Computed values

At the r²SCAN level, BaCuTiS3 in Cmcm shows a computed bandgap energy of 0.34 eV.
At the DFT-LDA level, NaCrTiO4 in P21/m shows a max. atomic moment of 2.09 μB, a magnetization of 0.00 T and an E(lowest non-FM order) − E(FM) of -57 meV per magnetic atom.
According to r²SCAN, LiBaAs3P4 in P-1 has a volume per atom of 26.8 Å³/atom.
According to r2SCAN+U, K2NiO3 in Cmcm has a formation energy per atom of -1.18 eV atom⁻¹.
At the r²SCAN level, LiZnAs in P63mc shows a bulk modulus of 61 GPa.
At the the filling of voids (a learned potential's choice of filling) level, MgNiCo3O8 in R3m (element: Li) shows an inserted Li per f.u. of 1.
According to r²SCAN, LaSb2 in Cmce has a bulk modulus of 55 GPa.
At the r2SCAN+U level, Li2CoSnO4 in P2/m shows a volume per atom of 9.9 Å³/atom.